| crystal | symmetry | case | functional | remark | result |
|---|---|---|---|---|---|
| monoclinic Sn$_2$Ge$_3$C | Cm | neutral vacancy on the Ge sublattice (next to 1 C), supercell of 30 atoms | HSE06 | doubtful: the average over energy may be far from the value at the Fermi level itself, and can even change the other way | electronic density of states near the Fermi level (within about 0.4 eV) 0.141 states/eV per atom |
| Sr2AgZn | P4/mmm | neutral Zn vacancy, 32-atom cell | N12 | - | electronic density of states near the Fermi level (within about 0.4 eV) 0.759 states/eV per atom |
| Zr3TiWSi3 | P-6c2 | Sc substituting for Zr, 1 in 12 | r2SCAN-L | - | electronic density of states near the Fermi level (within about 0.4 eV) 0.565 states/eV per atom |
| hexagonal LaPd$_3$In$_2$ | P6$_3$/mmc | Cd on the In site, 25% Cd-doped | r2SCAN+SOC | - | electronic density of states near the Fermi level (within about 0.4 eV) 0.492 states/eV per atom |
| hexagonal Hf$_3$Co$_2$Ga$_4$ | P$\bar{6}$ | Sn on the Ga site (9-fold site), 25% Sn-doped | vdW-DF2 | - | electronic density of states near the Fermi level (within about 0.4 eV) 0.415 states/eV per atom |
| monoclinic La$_4$InCl$_5$ | C2/m | neutral vacancy on the La sublattice (next to 5 Cl and 1 In), supercell of 30 atoms | HSE06 | - | electronic density of states near the Fermi level (within about 0.4 eV) 0.366 states/eV per atom |
| hexagonal PdAg$_3$ | P6$_3$/mmc | - | HSE06 | - | electronic density of states near the Fermi level (within about 0.4 eV) 0.226 states/eV per atom |
| monoclinic Mn$_2$Ir$_2$Ni$_5$ | C2/m | - | LDA | - | electronic density of states near the Fermi level (within about 0.4 eV) 1.445 states/eV per atom; spin polarisation of the electronic states near the Fermi level 19.89 %; maximum local spin moment 2.696 Bohr magnetons |
| monoclinic Mg$_3$Y$_4$Co$_2$ | P2/m | - | OFR2 | - | electronic density of states near the Fermi level (within about 0.4 eV) 0.908 states/eV per atom |
| tetragonal PdAuAgIn | I$\bar{4}$m2 | Pt on the Pd site, substitution level 1/8 | r²SCAN | - | electronic density of states near the Fermi level (within about 0.4 eV) 0.340 states/eV per atom |
| Y8BTe4S3 | R-3m | - | HSE06 | - | electronic density of states near the Fermi level (within about 0.4 eV) 0.266 states/eV per atom |
| tetragonal Zr$_4$CoPd | P4/mcc | - | PBEsol | - | electronic density of states near the Fermi level (within about 0.4 eV) 1.131 states/eV per atom |
| orthorhombic TaNb$_7$N$_5$ | Amm2 | neutral vacancy on the N sublattice (next to 6 Nb), supercell of 26 atoms | r²SCAN | - | electronic density of states near the Fermi level (within about 0.4 eV) 0.586 states/eV per atom |
| tetragonal BaMgAgGe$_2$ | I$\bar{4}$m2 | Sn on the Ge site, substitution level 1/10 | BEEF-vdW | - | electronic density of states near the Fermi level (within about 0.4 eV) 0.296 states/eV per atom |
| monoclinic Y$_3$Zn$_2$Ga$_4$ | C2/m | Cd on the Ga site (next to 2 Ga and 1 Zn), substitution level 1/12 | r²SCAN | - | electronic density of states near the Fermi level (within about 0.4 eV) 0.457 states/eV per atom |
| tetragonal Mn$_2$Pt$_3$Ni$_5$ | P4/mmm | Pd on the Ni site (site 2 of 3), 20% Pd-doped | MS-B86bl | - | electronic density of states near the Fermi level (within about 0.4 eV) 0.867 states/eV per atom; spin polarisation of the electronic states near the Fermi level -20.76 %; total spin moment m$_s$ of the cell 11.71 Bohr magnetons; maximum local spin moment 3.762 Bohr magnetons |